Calculated properties

Calculations on a neutral Hf vacancy in HfCuAl5 [P4/mmm] (28-atom cell, from the pure elements) with PBEsol yield a formation energy E_f of 1.4 eV.

With rMS-RPBEl, we obtain for a neutral Ti vacancy defect in Ti2WTa2C5 [R-3m, no. 166] (40-atom supercell, referenced to the pure elements) (remark: doubtful: it includes the strain energy of another functional's geometry) a formation energy E_f of 5.8 eV.

With optPBE-vdW, we obtain for a neutral O vacancy defect in Sr2PtNiO6 [R-3, no. 148] (40-atom supercell, referenced to the pure elements) (remark: doubtful: it includes the strain energy of another functional's geometry) a formation energy E_f of 1.3 eV.

Calculations on a neutral In vacancy defect (site 3 of 3) in In5GaP6 [C222, no. 21] (24-atom supercell, referenced to the pure elements) with LDA (remark: doubtful: it includes the strain energy of another functional's geometry) yield a formation energy E_f of 4.2 eV.

Calculations on a neutral Al vacancy defect in NbNi2Al [P63/mmc, no. 194] (32-atom supercell, referenced to the pure elements) with r2SCAN yield a formation energy E_f of 3.4 eV.

Calculations on a neutral Au antisite on the Cu site in BaAu8Cu4 [C2/m, no. 12] (26-atom supercell, referenced to the pure elements) with r2SCAN+D4 yield a formation energy E_f of 0.0 eV.

Calculations on neutral interstitial N in Rh2NiAl [P4/mmm, no. 123] (32-atom supercell, referenced to the pure elements) with r2SCAN+rVV10 yield a formation energy E_f of 1.4 eV.

With r2SCAN+SOC, we obtain for a neutral Zr vacancy defect (site 2 of 2) in ScZr4Se8 [R-3m, no. 166] (26-atom supercell, referenced to the pure elements) (remark: doubtful: it includes the strain energy of another functional's geometry) a formation energy E_f of 4.6 eV.

Calculations on neutral interstitial H in Y2GeCl2 [R-3m, no. 166] (35-atom supercell, referenced to the pure elements) with PET-OMat-S+D3(BJ) (machine-learned potential) yield a formation energy E_f of 0.1 eV.

Calculations on a neutral Sc vacancy (site 2 of 2) in Sc3FeC3 [Cmcm] (28-atom cell, from the pure elements) with SevenNet-l3i5 (machine-learned potential) yield a formation energy E_f of 5.2 eV.

With PET-OMat-S (machine-learned potential), we obtain for a neutral Sn interstitial in SnSi3 [P-4m2] (32-atom cell, Si-rich) a formation energy E_f of 2.6 eV.

Calculations on a neutral Cd antisite on the Zn site (site 2 of 3) in ordered Cd0.25Zn0.75Te [P1, no. 1] (32-atom supercell, referenced to the pure elements) with r2SCAN+SOC (remark: doubtful: it includes the strain energy of another functional's geometry) yield a formation energy E_f of 0.0 eV.

With AM05, we obtain for neutral interstitial H in SrSbAsO6 [P312, no. 149] (27-atom supercell, referenced to the pure elements) (remark: doubtful: it includes the strain energy of another functional's geometry) a formation energy E_f of 1.1 eV.

Calculations on a neutral Nb antisite on the Ta site (site 2 of 2) in Ta2NbV2N5 [P3m1, no. 156] (40-atom supercell, referenced to the pure elements) with LDA (remark: doubtful: it includes the strain energy of another functional's geometry) yield a formation energy E_f of 0.1 eV.

Calculations on a neutral Ta vacancy defect in Ta2V3W [R-3m, no. 166] (24-atom supercell, referenced to the pure elements) with r2SCAN+D3(BJ)-ATM yield a formation energy E_f of 7.2 eV.

Calculations on a neutral Mo antisite on the Zr site in Zr2MoGe6 [C222, no. 21] (36-atom supercell, referenced to the pure elements) with rVV10 (remark: doubtful: it includes the strain energy of another functional's geometry) yield a formation energy E_f of 1.2 eV.